- Cu4WO5 (P4/nmm): r2SCAN+U+rVV10 ΔE_f -1.05 eV/atom
- Zr3NiN(131) (#63), no spin: r2SCAN specific surface energy 2.06 J m⁻²
- Co3NiBe2Si2 (#224): r2SCAN ΔE_f -0.49 eV/atom
- CaY3Sb4S12 (#6): r2SCAN+rVV10 K_0 48 GPa